First-principles data

compound  space group  case  theory  conduction band minimum below the vacuum level [eV]
ordered Cs0.5Na0.5Cl  R-3m, No. 166  (11-20) surface plane, 11.1 Å slab  SCAN  1.1
ordered Hf0.5Ti0.5O2  P2_1, No. 4  (001) surface plane, 15.1 Å slab  DFT (LDA)  2.3